Computed values

LDA predicts that Zr substituting for Ta in 2H-TaSe2 (P63/mmc) (4.17% Zr) (remark: doubtful: the cells may differ in a second way, such as a distortion that only some of them made, so their differences needn't come from the stated change) has an electronic density of states near the Fermi level (within about 0.4 eV) of 0.615 states/eV per atom.